DFT results

| formula | case | method | remark | result |
|---|---|---|---|---|
| thermal ALD of Ni2Si on Ni-terminated δ-Ni2Si(100) (axes b < a < c) from Ni(Me-amd)2, then SiHCl3, then H2 | doses: 10 Pa for 2 s then 100 Pa for 10 s then 100 Pa for 10 s, with 5 s purges, Me-amd: N,N'-dimethylacetamidinate | a mean-field microkinetic model on optB88-vdW//rev-vdW-DF2 (worse than guessing on published processes) | this model missed its lab check; growth from the precursor alone may be false; the precursor already loosens a ligand as it lands; the model has no sink for the precursor's carbon, so any that stays limits growth; unlimited, CVD-like growth from an endless supply of gas, off the film's composition, with solid C favoured | net Ni gain per ALD cycle at a substrate temperature of 100 °C 500 atoms/nm²; net Si gain per ALD cycle at a substrate temperature of 100 °C 0.029 atoms/nm²; net Ni gain per ALD cycle at a substrate temperature of 200 °C 76000 atoms/nm²; net Si gain per ALD cycle at a substrate temperature of 200 °C 1.2 atoms/nm²; net Ni gain per ALD cycle at a substrate temperature of 300 °C 140000 atoms/nm²; net Si gain per ALD cycle at a substrate temperature of 300 °C 7.0 atoms/nm² |
| thermal ALD of NiSi2 on Si-terminated NiSi2(111) from Ni(CH2CHCH2)Cp, then Si2Cl6, then H2 | doses: 10 Pa for 2 s then 100 Pa for 10 s then 100 Pa for 10 s, with 5 s purges | a mean-field microkinetic model on rev-vdW-DF2 (worse than guessing on published processes) | this model missed its lab check; growth from the precursor alone may be false; the model has no sink for the precursor's carbon, so any that stays limits growth; saturation is unsure, as dense layers rebuild the surface; no growth of NiSi2, with solid C favoured; that may be false, as this functional puts deposition too far uphill; not yet steady | net Ni gain per ALD cycle at a substrate temperature of 100 °C 0.011 atoms/nm²; net Si gain per ALD cycle at a substrate temperature of 100 °C 0.00 atoms/nm²; net Ni gain per ALD cycle at a substrate temperature of 200 °C 0.024 atoms/nm²; net Si gain per ALD cycle at a substrate temperature of 200 °C 0.012 atoms/nm²; net Ni gain per ALD cycle at a substrate temperature of 300 °C 0.078 atoms/nm²; net Si gain per ALD cycle at a substrate temperature of 300 °C 0.027 atoms/nm² |
| thermal ALD of NiSi on Ni/Si-terminated NiSi(111) from Ni(tmeda)Cl2, then SiH4 | doses: 10 Pa for 2 s then 100 Pa for 10 s, with 5 s purges, tmeda: tetramethylethylenediamine | a mean-field microkinetic model on optB88-vdW//rev-vdW-DF2 (worse than guessing on published processes) | this model missed its lab check; growth from the precursor alone may be false; the model has no sink for the precursor's carbon, so any that stays limits growth; some by-products' volatility is assumed; no growth of NiSi; that may be false, as this functional puts deposition too far uphill; not yet steady | net Ni gain per ALD cycle at a substrate temperature of 100 °C 0.0054 atoms/nm²; net Si gain per ALD cycle at a substrate temperature of 100 °C 0.00 atoms/nm² |